DFT (r2SCAN) gives AlSb (F-43m) a r2SCAN-BTE phonon thermal conductivity at 300 K, maximised over all directions of 61.27 W/m-K.